Calculated properties

Within HISS, V_O with added H near the a-Al2O3/a-InGa3Zn2O8 interface (5.2 Å into the amorphous Al2O3 from interface 1) (remark: one site in one model; one charge is only metastable; the passivant doesn't stay bonded at the defect; the same calculation in HSE06 missed its lab check) is found to have an E_t − E_v (+3/+2), a-InGa3Zn2O8 of 4.50 eV. Within HSE06 hybrid DFT, Sn_Ga with added H near the a-HfO2/a-InGa3Zn2O8 interface (1.4 Å into the amorphous InGa3Zn2O8 from interface 1) (remark: one site in one model; one charge is only metastable; the glass itself may hold the carrier; the passivant doesn't stay bonded at the defect; this method missed its lab check) is found to have an E_t − E_v (+1/0), a-InGa3Zn2O8 of 3.15 eV.